Compound	Case	Method	Remark	BE(C 1s) relative to E_vac of the surface prior to adsorption (single-line experimental calibration) [eV]
α-cristobalite SiO2(101) surface with 4.9 single silanol groups per nm²	C atom (in C12H21O5Ti; bonded to 3 H and C; C-C 1.49 Å) of the adsorbed product of the step O-Ti(C5Me5)(OMe)2* + O3 → O-Ti(OMe)2(C5Me5O3)* (earlier: Ti(C5Me5)(OMe)3 binds at O-H and loses OMe as MeOH), at a coverage of 0.61/nm²	PBEsol ΔSCF on r²SCAN+rVV10 geometries	its lab check passed, but had no case like this; the product may have lower forms	291.00